DFT results

Crystal & Case & Theory & Remark & Result \\
\hline
pristine GaN(10-10) & O atom (in CHO2; bonded to C, and to Ga of the surface; one of 2 alike) of reacted HCOOH (split into CHO2 (on Ga) and H (on N)), surface coverage 1.01 nm⁻² & HSE06 ΔSCF on r2SCAN+rVV10 geometries & its lab check passed, but had no case like this; other products may be lower & core-level O 1s binding energy (from the vacuum level of the adsorbate-free surface, calibrated to one measured line) 537.65 eV \\
gas-phase dissociative ionization Sc(tBu)Cl$_{2}$ + e⁻ → ScCl$_{2}$⁺ + tBu + 2 e⁻ & - & B2GP-PLYP-D3(BJ)//ωB97X-D3(BJ) & not checked against measurements & thermochemical threshold energy at 0 K 9.81 eV \\
monoclinic Ga$_{2}$O$_{3}$ & Bi$_{Ga}$ center, oct. Ga site, charge state 0 & r2SCAN + T-matrix & not checked against measurements & lowest resonant phonon-scattering frequency (sharp or broad, from the scattering phase shifts) 1.5 THz \\
Si$_{4}$O$_{5}$N$_{2}$ in the amorphous state & reaction Si-O + HBr → Si-Br + H-O of one molecule with one Si-O bond, minimum over the sampled bonds of this type & r2SCAN+rVV10 & barely checked against measurements; a learned potential made the glass; probably about 0.2 eV too low, to judge by coupled cluster on molecules & transition-state energy (relative to the free gas and the empty glass) -0.08 eV \\